Computed values

Crystal & Symmetry & Theory & Energy of formation [eV per atom] \\
\hline
CoMn$_{5}$N$_{4}$ & P4/mmm & r²SCAN & -0.49 \\